With transition-state theory on rev-vdW-DF2//r2SCAN+rVV10, we obtain for the reaction Ru(EtCp)(dmpd) → Ru(EtCp)* + dmpd* (Ru(EtCp)(dmpd) = (2,4-dimethylpentadienyl)(ethylcyclopentadienyl)ruthenium) at a full inhibitor layer of 3-hexyne (bound by hexyne → C6H9* + ½ H2; 2.8 per nm²) on bare TiN(100) (1.78 nm² cell, gas at 10 Pa) (remark: not checked against measurements; from a constrained structure, not a true saddle; the final products' energy is unknown; with estimated vibrations) a log10(net TOF / s⁻¹) at 150 °C, without competing reactions of -58.4, a log10(net TOF / s⁻¹) at 250 °C, without competing reactions of -47.5 and a log10(net TOF / s⁻¹) at 350 °C, without competing reactions of -40.1.
With transition-state theory on rev-vdW-DF2//r2SCAN+rVV10, we obtain for the reaction Mo(C6H6)* + H2 → MoH(C6H6·H)* on amorphous Al2O3 with 7.2 OH per nm², carrying the product of Mo(C6H6)2 → Mo(C6H6)* + C6H6 (1.11 nm² cell, gas at 10 Pa) (remark: not checked against measurements; a lower path may exist; one patch of a glass that a learned potential made; the precursor's own reaction is doubtful; the product can fall back, so it assumes a further step that takes 1 s; the slab has a lower form; with estimated vibrations) a log10(net TOF / s⁻¹) at 150 °C, without competing reactions of -14.1, a log10(net TOF / s⁻¹) at 250 °C, without competing reactions of -13.5, a log10(net TOF / s⁻¹) at 350 °C, without competing reactions of -13.2 and a log10(net TOF / s⁻¹) at 450 °C, without competing reactions of -12.9.
Calculations on the reaction Ru(chd)(CO)3 → Ru(chd)(CO)2* + CO* (Ru(chd)(CO)3 = tricarbonyl(1,3-cyclohexadiene)ruthenium) on clean W(110) surface (lateral cell area 1.13 nm², under 10 Pa of gas) with transition-state theory on r2SCAN+rVV10 (remark: this method missed its lab check on sticking probabilities; the product can fall back, so it assumes a further step that takes 1 s) yield a log10(net TOF / s⁻¹) at 150 °C, without competing reactions of 3.9, a log10(net TOF / s⁻¹) at 250 °C, without competing reactions of 3.4, a log10(net TOF / s⁻¹) at 350 °C, without competing reactions of 3.0 and a log10(net TOF / s⁻¹) at 450 °C, without competing reactions of 2.7.
With transition-state theory on HSE06-D3(BJ)//r2SCAN+rVV10, we obtain for the reaction N-[C3H7Cl2Si]* + HfCl4 → N-HfCl3* + [C3H7Cl2Si]Cl at a full inhibitor layer of trichloro(propyl)silane (bound by Si(nPr)Cl3 + H* → SiC3H7Cl2* + HCl; 2.6 per nm²) on amorphous Si3N4 film surface with NH2 and NH site densities of 4.3 and 4.3 nm⁻², respectively (lateral cell area 1.16 nm², under 10 Pa of gas) (remark: not checked against measurements; a higher saddle may lie on the way; its edge-sharing tetrahedra may be unusually reactive; one patch of a glass that a learned potential made; the slab has a lower form; with estimated vibrations) a log10(net TOF / s⁻¹) at 150 °C, without competing reactions of -27.3, a log10(net TOF / s⁻¹) at 250 °C, without competing reactions of -22.5 and a log10(net TOF / s⁻¹) at 350 °C, without competing reactions of -19.1.
Calculations on the reaction O-H* + Ru(tmm)(CO)3 → O-Ru(CO)3(tmm·H)* (Ru(tmm)(CO)3 = tricarbonyl(trimethylenemethane)ruthenium) at a full inhibitor layer of ethanol (bound by EtOH + OH* → C2H5O* + H2O; 5.9 per nm²), less one molecule per cell, on a-HfO2 with a surface OH coverage of 6.7 per nm² (lateral cell area 1.19 nm², under 10 Pa of gas) with transition-state theory on rev-vdW-DF2//r2SCAN+rVV10 (remark: not checked against measurements; from a constrained structure, not a true saddle; one patch of a glass that a learned potential made; the product can fall back, so it assumes a further step that takes 1 s; with estimated vibrations) yield a log10(net TOF / s⁻¹) at 150 °C, without competing reactions of -33.3, a log10(net TOF / s⁻¹) at 250 °C, without competing reactions of -29.7 and a log10(net TOF / s⁻¹) at 350 °C, without competing reactions of -27.3.
Calculations on the reaction O-[C3H9Si]* + Zr(NMe2)4 → O-Zr(NMe2)3* + [C3H9Si]NMe2 (Zr(NMe2)4 = tetrakis(dimethylamido)zirconium) at a full inhibitor layer of (dimethylamino)trimethylsilane (bound by SiMe3(NMe2) + H* → SiC3H9* + C2H7N; 2.8 per nm²), less one molecule per cell, on a-SiO2 with a surface OH coverage of 4.1 per nm² (lateral cell area 1.45 nm², under 10 Pa of gas) with transition-state theory on optB88-vdW//r2SCAN+rVV10 (remark: not checked against measurements; one patch of a glass that a learned potential made; the slab has a lower form; with estimated vibrations) yield a log10(net TOF / s⁻¹) at 150 °C, without competing reactions of -21.9, a log10(net TOF / s⁻¹) at 250 °C, without competing reactions of -18.8 and a log10(net TOF / s⁻¹) at 350 °C, without competing reactions of -16.6.
Calculations on the reaction HfCp(NMe2)3 → Hf(C5H5)(NMe2)2* + NMe2* (HfCp(NMe2)3 = (cyclopentadienyl)tris(dimethylamido)hafnium) at a full inhibitor layer of diethyl sulfide (bound by Et2S → C4H9S* + ½ H2; 2.7 per nm²), less one molecule per cell, on clean Cu(111) surface (lateral cell area 1.48 nm², under 10 Pa of gas) with transition-state theory on rev-vdW-DF2//r2SCAN+rVV10 (remark: not checked against measurements; an unconfirmed saddle; the inhibitors move aside, over an unknown barrier; the product can fall back, so it assumes a further step that takes 1 s; with estimated vibrations) yield a log10(net TOF / s⁻¹) at 150 °C, without competing reactions of -24.4, a log10(net TOF / s⁻¹) at 250 °C, without competing reactions of -23.1 and a log10(net TOF / s⁻¹) at 350 °C, without competing reactions of -22.1.
With transition-state theory on r2SCAN+rVV10, we obtain for the reaction Ru(dmpd)2 → C14H21Ru* + H* (by C-H scission; Ru(dmpd)2 = bis(2,4-dimethylpentadienyl)ruthenium) at a full inhibitor layer of acetic acid (bound by AcOH → C2H3O2* + ½ H2; 7.6 per nm²), less one molecule per cell, on clean Ru(0001) surface (lateral cell area 1.57 nm², under 10 Pa of gas) (remark: not checked against measurements; a product has no bond to the surface, and might desorb; assumes that the H is carried off; with estimated vibrations) a log10(net TOF / s⁻¹) at 150 °C, without competing reactions of -17.4, a log10(net TOF / s⁻¹) at 250 °C, without competing reactions of -14.6 and a log10(net TOF / s⁻¹) at 350 °C, without competing reactions of -12.7.
Calculations on the reaction O-H* + HfCl4 → O-HfCl3* + HCl at a full inhibitor layer of butanal (bound by butanal + H* → C4H9O*; 3.0 per nm²) on hydroxylated monoclinic ZrO2(-111) with 4.5 bridging OH nm⁻² (lateral cell area 1.33 nm², under 10 Pa of gas) with transition-state theory on r2SCAN+rVV10 (remark: not checked against measurements; a lower path may exist; from a constrained structure, not a true saddle; other bonds change too; the top may be a constrained point on the way into the layer; with estimated vibrations) yield a log10(net TOF / s⁻¹) at 150 °C, without competing reactions of -3.2, a log10(net TOF / s⁻¹) at 250 °C, without competing reactions of 0.0 and a log10(net TOF / s⁻¹) at 350 °C, without competing reactions of 0.7.
Calculations on the reaction Hf(NMe2)4 → HfC8H24N4(H2)* (in which the surface's O-H bond parts, with what it took from the surface in brackets; Hf(NMe2)4 = tetrakis(dimethylamido)hafnium) at a full inhibitor layer of trimethoxy(propyl)silane (bound by Si(nPr)(OMe)3 + H* → SiC5H13O2* + CH4O; 1.6 per nm²) on a-Ta2O5 with a surface OH coverage of 4.7 per nm² (lateral cell area 1.27 nm², under 10 Pa of gas) with transition-state theory on optB88-vdW//r2SCAN+rVV10 (remark: not checked against measurements; from a constrained structure, not a true saddle; one patch of a glass that a learned potential made; the product can fall back, so it assumes a further step that takes 1 s; the slab has a lower form; the top may be a constrained point on the way into the layer; with estimated vibrations) yield a log10(net TOF / s⁻¹) at 150 °C, without competing reactions of -8.7, a log10(net TOF / s⁻¹) at 250 °C, without competing reactions of -10.8 and a log10(net TOF / s⁻¹) at 350 °C, without competing reactions of -12.2.
Calculations on the reaction [C5H4N]* + Mo(NtBu)2(NMe2)2 → NMe2* + [C5H4N]Mo(NtBu)2(NMe2)* (Mo(NtBu)2(NMe2)2 = bis(tert-butylimido)bis(dimethylamido)molybdenum) at a full inhibitor layer of pyridine (bound by pyridine → C5H4N* + ½ H2; 4.6 per nm²) on clean Mo(110) surface (lateral cell area 1.54 nm², under 10 Pa of gas) with transition-state theory on optB88-vdW//r2SCAN+rVV10 (remark: not checked against measurements; from a constrained structure, not a true saddle; the final products' energy is unknown; with estimated vibrations) yield a log10(net TOF / s⁻¹) at 150 °C, without competing reactions of -58.9, a log10(net TOF / s⁻¹) at 250 °C, without competing reactions of -48.9 and a log10(net TOF / s⁻¹) at 350 °C, without competing reactions of -42.1.
Calculations on the reaction Si-H* + TiI4 → Si-TiI3* + HI on Si(100)-(2×1):H with one H per dimer atom (lateral cell area 1.18 nm², under 10 Pa of gas) with transition-state theory on optB88-vdW//r2SCAN+rVV10 (remark: r2SCAN+rVV10 missed its lab check on sticking probabilities; with estimated vibrations) yield a log10(net TOF / s⁻¹) at 150 °C, without competing reactions of -14.6, a log10(net TOF / s⁻¹) at 250 °C, without competing reactions of -12.0, a log10(net TOF / s⁻¹) at 350 °C, without competing reactions of -10.3 and a log10(net TOF / s⁻¹) at 450 °C, without competing reactions of -9.0.
With transition-state theory on optB88-vdW//r2SCAN+rVV10, we obtain for the reaction [C4H9S]* + HfCl4 → Cl* + [C4H9S]HfCl3 at a full inhibitor layer of butanethiol (bound by BuSH + OH* → C4H9S* + H2O; 2.7 per nm²) on a-TiO2 with a surface OH coverage of 4.1 per nm² (lateral cell area 1.46 nm², under 10 Pa of gas) (remark: not checked against measurements; in the adsorbed product the ligand only bridges to the surface; no saddle was found; one patch of a glass that a learned potential made; the product can fall back, so it assumes a further step that takes 1 s; the products lie above the transition state; with estimated vibrations) a log10(net TOF / s⁻¹) at 150 °C, without competing reactions of -6.1, a log10(net TOF / s⁻¹) at 250 °C, without competing reactions of -4.4 and a log10(net TOF / s⁻¹) at 350 °C, without competing reactions of -0.5.
With transition-state theory on optB88-vdW//r2SCAN+rVV10, we obtain for the reaction O-H* + MoCl5 → O-MoCl4* + HCl at a full inhibitor layer of butanethiol (bound by BuSH + OH* → C4H9S* + H2O; 5.6 per nm²), less one molecule per cell, on Cu2O(100) slab with 5.6 bridge-bonded OH per nm² (native Cu oxide model) (lateral cell area 1.43 nm², under 10 Pa of gas) (remark: not checked against measurements; with estimated vibrations) a log10(net TOF / s⁻¹) at 250 °C, without competing reactions of 0.2, a log10(net TOF / s⁻¹) at 400 °C, without competing reactions of -0.1 and a log10(net TOF / s⁻¹) at 550 °C, without competing reactions of -0.2.
With transition-state theory on rev-vdW-DF2//r2SCAN+rVV10, we obtain for the reaction SiMe3(NMe2) → C5H14NSi* + H* (by C-H scission; SiMe3(NMe2) = (dimethylamino)trimethylsilane) on bare NiSi(010), in the setting Pnma, whose b is the shortest axis (1.13 nm² cell, gas at 10 Pa) (remark: this method missed its lab check on sticking probabilities; assumes that the H is carried off; the slab has a lower form; with estimated vibrations) a log10(net TOF / s⁻¹) at 150 °C, without competing reactions of 0.4, a log10(net TOF / s⁻¹) at 250 °C, without competing reactions of -0.1, a log10(net TOF / s⁻¹) at 350 °C, without competing reactions of -0.5 and a log10(net TOF / s⁻¹) at 450 °C, without competing reactions of -0.8.
With transition-state theory on rev-vdW-DF2//r2SCAN+rVV10, we obtain for the reaction Mo(NMe2)4 → C8H23MoN4* + H* (by C-H scission; Mo(NMe2)4 = tetrakis(dimethylamido)molybdenum) on clean Co(0001) surface (lateral cell area 0.84 nm², under 10 Pa of gas) (remark: this method missed its lab check on sticking probabilities; crowded by its periodic images; with estimated vibrations) a log10(net TOF / s⁻¹) at 150 °C, without competing reactions of 4.2, a log10(net TOF / s⁻¹) at 250 °C, without competing reactions of 4.1, a log10(net TOF / s⁻¹) at 350 °C, without competing reactions of 4.1 and a log10(net TOF / s⁻¹) at 450 °C, without competing reactions of 4.1.
Calculations on the reaction O-H* + Ru(EtCp)2 → O-Ru(EtCp)* + EtCpH (Ru(EtCp)2 = bis(ethylcyclopentadienyl)ruthenium) at a full inhibitor layer of acetylacetone (enol) (bound by Hacac + OH* → C5H7O2* + H2O; 2.8 per nm²) on wurtzite CoO(0001) with 5.7 bridging OH per nm² (a model of cobalt's native oxide) (1.40 nm² cell, gas at 10 Pa) with transition-state theory on optB88-vdW//r2SCAN+rVV10 (remark: not checked against measurements; a higher saddle may lie on the way; an unconfirmed saddle; other bonds change too; this method nearly closes the oxide's gap; with estimated vibrations) yield a log10(net TOF / s⁻¹) at 150 °C, without competing reactions of -34.7, a log10(net TOF / s⁻¹) at 250 °C, without competing reactions of -28.3 and a log10(net TOF / s⁻¹) at 350 °C, without competing reactions of -23.9.